Relaxed structures from a DFT study of Sb on Si's site near the interface of SiO2 on Si3N4

They can include metastable forms and reference structures, such as a clean host or a free molecule. Learned potentials proposed many of the starting structures, and made any amorphous part.

A periodic cell (H22N162O150SbSi193, net moment 1 μB), relaxed in HSE06:
528
Lattice="11.3 11.3 0 -11.3 11.3 0 0.0291 0.0511 25.4063" pbc="T T T"
Si 1.033 8.034 0.005
O 8.471 8.919 0.082
O -5.001 10.151 0.128
Si -4.443 8.629 0.234
O 6.332 10.196 0.172
O -2.258 5.893 0.332
N 1.821 6.59 0.335
Si 6.926 8.688 0.295
Si -8.08 9.73 0.299
Si 3.225 9.789 0.323
O -0.83 10.611 0.34
O 10.561 10.611 0.349
N -0.592 7.91 0.439
O -2.283 17.217 0.367
N 1.809 17.766 0.357
N -0.557 19.172 0.451
Si -1.692 2.206 0.69
Si -1.665 13.567 0.706
O 5.007 5.994 0.791
N -7.091 8.374 0.8
N 4.22 8.453 0.842
O 5.011 17.224 0.788
O -0.232 2.866 0.92
N 1.677 9.349 0.89
N 1.694 20.557 0.886
Si 1.118 1.918 0.992
O -0.214 14.261 0.955
Si 3.469 3.856 1.141
N -7.523 11.147 1.075
N 3.791 11.195 1.112
Si 1.153 13.335 1.073
Si -5.191 16.14 1.065
Si 6.14 16.1 1.086
N -2.989 3.084 1.31
Si -5.791 10.925 1.271
Si 5.518 10.947 1.311
N -2.999 14.416 1.285
Si 3.486 15.138 1.343
O 2.538 2.55 1.387
Si -1.279 6.625 1.393
Si -1.282 17.926 1.419
N -5.041 12.361 1.592
N 6.274 12.369 1.654
O 2.556 13.852 1.69
N -6.237 14.842 1.657
N 5.096 14.831 1.745
N -4.664 7.975 1.825
Si 1.544 6.148 1.923
N 6.64 8.013 1.864
Si -0.689 11.147 1.9
Si 10.632 11.126 1.919
N 9.254 12.143 1.851
N -2.044 12.196 1.851
N -0.075 5.519 1.973
N -0.09 16.817 2.011
Si 1.532 17.436 1.979
Si -3.54 12.923 2.069
Si 7.783 12.901 2.118
N 0.699 0.868 2.248
N 2.717 4.941 2.235
N 0.673 12.197 2.228
N -4.165 5.292 2.418
Si -6.258 8.43 2.37
Si 5.05 8.473 2.404
N 2.721 16.269 2.352
N -4.201 16.607 2.419
Si 1.313 9.224 2.584
Si 1.315 20.492 2.58
Si -5.81 13.497 2.669
Si -3.242 3.905 2.806
N -6.091 10.073 2.79
N 5.217 10.107 2.835
Si 5.529 13.486 2.752
Si -3.278 15.217 2.79
Si -3.893 6.931 2.945
N -2.137 7.109 2.886
N -0.315 9.787 2.863
Si -7.547 11.031 2.867
Si 3.763 11.058 2.903
N -2.146 18.411 2.905
N -0.308 21.06 2.872
H -1.019 9.064 2.95
Si -3.904 18.24 2.96
H -1.018 20.341 2.953
N 1.49 7.56 3.052
N 1.485 18.845 3.086
Si -0.289 4.619 3.427
N -4.259 13.881 3.388
N 7.089 13.874 3.439
H 3.611 6.959 3.473
N -8.907 10.187 3.513
N 2.392 10.206 3.523
Si -0.324 15.923 3.459
H 3.611 18.228 3.472
N -7.022 12.597 3.581
N 0.917 3.424 3.688
N -1.78 3.856 3.733
N -6.886 7.499 3.683
N 4.411 7.528 3.698
N 4.31 12.599 3.654
N -1.819 15.157 3.729
Si 0.724 1.702 3.827
Si 2.426 4.243 3.769
Si 0.708 13.003 3.839
N 0.874 14.733 3.751
Si 2.379 15.546 3.861
H -1.556 1.892 4.106
H -1.576 13.166 4.091
N -0.82 1.301 4.458
Si -1.629 6.712 4.521
N -0.835 12.59 4.456
Si -1.646 18.017 4.539
N -0.119 5.994 4.621
N -4.468 7.378 4.571
N 6.828 7.384 4.587
N -0.139 17.299 4.648
N 2.446 5.67 4.659
Si 1.363 6.915 4.689
N 2.416 16.974 4.74
Si 1.342 18.221 4.731
N 3.453 3.531 4.947
N -9.332 12.446 4.908
N 1.959 12.451 4.915
N 3.424 14.833 5.012
N -2.85 5.554 5.1
Si -9.402 10.721 5.098
Si 1.895 10.726 5.108
Si -7.769 13.169 5.081
Si 3.521 13.173 5.122
N -2.865 16.855 5.117
Si -6.051 7.208 5.152
Si 5.246 7.215 5.16
H -3.903 13.769 5.195
H 7.43 13.779 5.203
Si -2.276 15.317 5.447
Si -2.249 4.025 5.451
N 0.328 10.416 5.676
N 0.33 21.717 5.672
N -2.025 7.776 5.833
Si -1.016 11.61 5.782
Si 10.288 11.613 5.779
Si 3.309 4.988 5.915
Si -3.504 6.847 5.909
N -3.246 14.007 5.947
Si -3.515 18.148 5.926
N -2.035 19.076 5.852
N 4.864 5.67 6.01
N 8.078 14.02 5.962
Si 3.311 16.298 5.968
N 4.873 16.967 6.015
N 1.876 7.68 6.185
N -8.226 10.141 6.237
N 3.068 10.142 6.248
N 1.859 19 6.217
N -2.377 10.679 6.27
N 8.924 10.683 6.27
H -0.427 4.997 6.366
H -5.747 10.669 6.417
H 5.55 10.671 6.426
H -0.45 16.284 6.352
N -6.232 8.273 6.549
N 5.067 8.278 6.555
N -1.125 15.586 6.641
N -1.112 4.309 6.652
N -7.116 12.837 6.662
N 4.176 12.833 6.694
Si -7.94 8.523 6.796
Si 3.358 8.519 6.789
Si -2.002 9.08 6.883
Si -2.006 20.385 6.892
Si -7.019 11.134 6.961
Si 4.278 11.13 6.976
N -0.569 0.848 7.321
N 2.277 5.157 7.33
N -0.571 12.149 7.321
N -4.289 6.552 7.384
Si 0.353 10.639 7.381
N 2.287 16.474 7.379
Si -5.514 16.572 7.423
Si 5.801 16.571 7.424
N -4.303 17.853 7.397
Si 0.355 21.937 7.378
Si -3.832 13.787 7.541
Si 7.476 13.791 7.548
N -5.235 14.844 7.641
N 6.069 14.842 7.648
Si 1.836 6.781 7.717
N -3.602 9.156 7.728
N 7.693 9.162 7.733
Si -3.318 10.891 7.741
Si 7.981 10.896 7.742
Si 1.836 18.096 7.746
Si -4.968 8.13 7.841
Si 6.326 8.136 7.847
N -0.539 9.28 7.944
N -4.503 12.167 7.909
N 6.799 12.172 7.915
N -0.541 20.583 7.948
N -9.667 11.506 8.137
N 1.631 11.507 8.143
Si -6.619 13.845 8.073
Si 4.682 13.848 8.091
Si -1.039 3.793 8.241
Si -1.044 15.09 8.235
N 0.592 3.153 8.268
N 3.165 7.681 8.313
N 0.591 14.456 8.268
N 3.174 18.994 8.326
Si 0.537 1.491 8.409
Si 0.534 12.794 8.411
N -2.365 2.715 8.505
N -2.372 14.012 8.497
Si 1.966 4.063 8.607
Si 1.961 15.364 8.631
N -7.085 10.847 8.689
N 4.215 10.844 8.702
N 4.897 5.538 8.841
N 4.915 16.843 8.842
N 0.589 6.944 8.919
N -8.03 14.384 8.867
N 3.272 14.391 8.884
N 0.59 18.253 8.943
N -2.424 11.159 9.182
N 8.879 11.159 9.182
Si -5.636 11.67 9.226
Si 5.665 11.67 9.234
Si 0.246 8.596 9.288
Si 0.241 19.905 9.298
Si 4.298 7.013 9.432
Si -8.705 10.968 9.426
Si 2.593 10.968 9.431
Si 4.307 18.314 9.435
N -5.672 8.144 9.456
N 5.617 8.144 9.457
N -1.072 4.859 9.583
Si -1.892 12.756 9.573
Si 9.413 12.754 9.575
N -1.074 16.157 9.578
H -6.025 16.282 9.597
H 5.286 16.284 9.6
N -6.203 13.159 9.696
N 5.096 13.157 9.709
N 1.695 9.542 9.857
N 1.692 20.849 9.861
N -0.208 1.263 9.967
N -0.213 12.567 9.967
H -1.909 4.814 10.143
N 1.723 4.839 10.14
H -1.932 16.152 10.108
Si 0.256 5.741 10.187
N 1.709 16.129 10.163
Si 0.249 17.039 10.198
N -4.833 10.649 10.29
N 6.47 10.645 10.292
Si -7.734 13.595 10.402
Si 3.564 13.594 10.414
Si -3.248 11.179 10.671
Si 8.055 11.176 10.671
N -8.889 12.293 10.659
N 2.407 12.292 10.665
Si -5.423 9.136 10.835
Si 5.873 9.134 10.836
N -0.391 8.672 10.88
N -0.393 19.981 10.891
N 3.871 6.49 11.027
H -2.499 7.033 11.035
N -2.858 12.875 10.97
N 8.446 12.871 10.972
N 3.87 17.788 11.027
H -2.495 18.336 11.029
Si 2.933 5.02 11.336
Si 2.93 16.32 11.346
Si 0.656 0.855 11.365
Si 0.649 12.157 11.367
Si 1.175 9.206 11.454
Si 1.178 20.509 11.459
N -7.632 14.771 11.702
N 3.666 14.772 11.711
N -0.124 6.248 11.827
Si -1.323 7.531 11.76
N -0.128 17.551 11.835
Si -1.325 18.834 11.764
O -4.241 8.744 11.914
O 7.055 8.737 11.913
N -6.818 9.163 11.905
N 4.479 9.162 11.906
N -2.591 10.759 12.227
N 8.709 10.753 12.226
Si -7.53 7.631 12.31
Si 3.769 7.63 12.312
N -10.344 10.674 12.269
N 0.946 10.671 12.264
N 2.043 8.011 12.391
N 2.045 19.314 12.393
Si -2.218 12.472 12.482
Si 9.086 12.466 12.483
N -0.509 1.587 12.59
N -0.513 12.89 12.592
O 2.236 5.412 12.764
O 2.239 16.719 12.775
Si 1.158 6.611 12.921
O 5.599 16.031 12.942
Si 1.158 17.916 12.928
Si -3.854 9.935 12.996
Si 7.444 9.93 12.992
N -5.205 11.056 13.025
N 6.093 11.053 13.024
O -5.706 16.026 12.955
N -1.688 8.159 13.314
Si -6.678 10.233 13.304
Si 4.617 10.232 13.303
Si -6.787 14.822 13.255
Si 4.521 14.827 13.255
N -1.7 19.451 13.317
H -1.115 8.971 13.516
O -8.024 11.114 13.505
O 3.267 11.11 13.504
H -1.131 20.264 13.525
O -5.904 13.528 13.588
O 5.404 13.532 13.585
N -6.641 7.049 13.749
O -3.265 12.944 13.657
O 8.038 12.938 13.657
N 4.65 7.046 13.756
Si -9.584 10.744 13.787
Si 1.706 10.741 13.783
Si -5.289 5.959 13.913
O -3.844 6.75 13.886
Si -4.792 12.441 13.945
Si 6.51 12.439 13.942
Si -5.307 17.249 13.935
O -3.857 18.032 13.914
Si 0.115 1.874 14.132
Si 0.111 13.178 14.134
O 1.156 3.096 14.225
O 1.159 14.394 14.216
O 0.841 6.879 14.501
Si -2.887 7.938 14.515
O 0.84 18.19 14.506
Si -2.897 19.229 14.52
O 3.58 3.715 14.614
N -3.727 9.44 14.647
N 7.568 9.433 14.641
O -10.346 11.876 14.611
O 0.942 11.871 14.608
O 3.588 15.019 14.613
O 1.508 9.425 14.667
O 1.521 20.73 14.673
N -6.445 9.542 14.889
N 4.849 9.54 14.886
O -1.061 2.113 15.19
Si -6.779 7.916 15.238
Si 4.514 7.917 15.243
O -1.06 13.425 15.198
O -5.094 5.163 15.322
Si 2.23 3.289 15.436
Si 1.527 8.021 15.446
Si 2.233 14.593 15.427
O -5.14 16.454 15.352
O -4.901 11.829 15.459
O 6.397 11.826 15.455
Si 1.535 19.326 15.452
Si -5.015 10.193 15.627
Si 6.285 10.188 15.614
O 3.044 7.635 15.828
O 3.053 18.931 15.824
O -2.188 7.754 15.958
O -2.193 19.055 15.961
O -5.668 7.397 16.328
O 5.618 7.396 16.34
O -8.894 13.183 16.278
O 2.398 13.18 16.259
O 1.53 4.374 16.475
O 1.54 15.683 16.461
Si -4.968 5.969 16.713
Si -4.986 17.269 16.736
Si -1.071 1.97 16.79
Si -1.066 13.283 16.799
O -0.801 17.092 16.836
O -0.796 5.803 16.852
O 0.815 8.239 16.871
O 0.824 19.546 16.876
Si -2.004 6.797 17.244
O -5.169 9.98 17.241
O 6.143 9.959 17.222
O 8.738 12.836 17.155
O -2.566 12.889 17.179
Si -2.007 18.084 17.237
O 0.077 0.959 17.284
O -3.48 6.106 17.343
O 0.068 12.247 17.277
O -3.484 17.395 17.333
Si 0.2 4.658 17.402
Si -9.619 12.197 17.398
Si 1.675 12.19 17.381
Si 0.217 15.97 17.399
O -0.736 3.362 17.497
O -9.338 10.577 17.507
O 1.961 10.569 17.489
O -0.699 14.661 17.514
O 5.474 16.416 17.74
O -5.828 16.449 17.808
Si 1.213 9.242 18.093
Si 1.214 20.545 18.106
O -6.648 14.1 18.438
O 4.674 14.087 18.382
Si 7.96 13.066 18.54
Si -5.472 10.776 18.628
Si 5.818 10.756 18.599
Si -3.344 13.106 18.565
O 7.269 14.531 18.593
O -4.054 14.562 18.645
O -1.643 7.517 18.666
O -0.206 9.693 18.733
O -4.472 12.008 18.704
O 6.82 11.984 18.695
O 2.253 12.861 18.74
Si 5.798 15.199 18.735
O -1.648 18.8 18.659
O -0.211 20.979 18.749
O -6.924 11.471 18.814
O 4.368 11.455 18.753
O -9.053 12.865 18.767
Si -5.53 15.216 18.792
O 0.568 5.049 18.915
O 0.586 16.386 18.901
Si 3.819 12.934 19.134
O 2.077 8.367 19.186
Si -7.496 12.942 19.187
O 2.094 19.688 19.19
Si -1.319 8.85 19.554
Si -1.338 20.132 19.55
O -2.27 12.81 19.722
O 9.038 12.753 19.693
O -2.733 9.581 19.785
O 8.541 9.563 19.759
O -5.257 9.835 19.934
O 6.01 9.801 19.899
O 5.735 15.919 20.171
O 3.833 17.863 20.224
O 3.803 6.553 20.302
O -5.644 15.882 20.253
Si 0.696 4.949 20.513
Si 2.466 7.472 20.498
Si 0.734 16.263 20.502
Si 2.499 18.766 20.481
O -7.427 13.403 20.74
O 3.914 13.396 20.677
O 1.839 15.106 20.729
O 1.81 3.811 20.786
Si 7.339 9.812 20.83
O 1.273 6.425 20.939
Si -3.927 9.835 20.865
O 1.308 17.734 20.922
O -0.682 8.764 21.059
Si 4.838 16.903 21.084
O -0.734 20.032 21.066
Si 4.807 5.603 21.168
Si 8.904 12.26 21.229
O -0.669 4.508 21.318
Si -2.346 12.296 21.253
O -0.648 15.838 21.292
O -3.64 11.319 21.506
O 7.6 11.3 21.465
Si 3.13 14.532 21.513
Si 3.07 3.211 21.59
O 10.163 11.33 21.625
O -1.069 11.377 21.6
O 2.814 8.488 21.716
O 2.854 19.763 21.717
O -5.502 6.519 21.977
O 5.811 6.493 22.037
O -4.021 8.689 22.006
O 7.25 8.684 21.983
O -2.346 13.709 22.048
O 8.829 13.697 21.984
O 3.995 15.828 21.962
O 3.919 4.538 22.066
Si -0.464 9.984 22.141
Si -0.503 21.243 22.151
Si -1.321 3.463 22.431
O 1.107 10.315 22.381
O 1.079 21.554 22.366
Si -1.261 14.851 22.468
O -0.135 2.427 22.815
O 2.655 13.753 22.82
Si -4.478 7.379 22.873
Si 6.83 7.404 22.906
O -8.746 13.735 22.886
Si -9.137 9.209 22.963
Si 2.181 9.263 22.977
O -0.018 13.983 23.004
O -3.206 6.445 23.267
O -3.178 17.792 23.275
O -1.178 9.496 23.5
O -1.182 20.755 23.53
Si 1.184 2.601 23.707
O -1.983 4.257 23.684
Si 1.404 14.235 23.688
O -1.968 15.629 23.702
O 1.254 8.209 23.806
O 1.458 15.912 23.76
O 1.27 19.442 23.801
O 3.842 6.877 23.914
O 3.678 17.837 24.011
Sb 2.376 5.572 24.143
O -8.099 9.832 24.053
O 3.205 9.892 24.074
O 1.007 4.134 24.246
Si -2.953 5.326 24.428
N -5.183 7.776 24.384
N 6.219 7.838 24.445
Si -2.959 16.676 24.442
Si 2.547 16.795 24.592
H -1.748 13.123 24.744
H 9.467 13.071 24.729
O 1.262 1.47 24.863
O 1.497 13.188 24.921
O 3.524 4.29 24.992
O -4.363 4.748 25.028
O -4.378 16.097 25.014
Si -6.589 7.161 25.131
Si -1.364 9.297 25.089
Si -1.296 20.595 25.129
Si 4.773 7.275 25.169
O 3.362 15.533 25.199
O -2.875 8.888 25.328
Si 1.091 19.283 25.394
